Calculated properties

Ta4VRe6Si (space group Amm2) by r²SCAN → average distance from Ta to its 8 nearest neighbors 2.716 angstrom
Ta3V2Re6Si (space group Cmmm, No. 65) by r²SCAN → average distance from Ta to its 8 nearest neighbors 2.698 angstrom
Ta4VSi (space group Amm2) by r²SCAN → average distance from Ta to its 8 nearest neighbors 2.789 angstrom
Ta5NbW (space group Cm, No. 8) by r²SCAN → average distance from Ta to its 8 nearest neighbors 2.858 angstrom, average distance from Nb to its 8 nearest neighbors 2.842 angstrom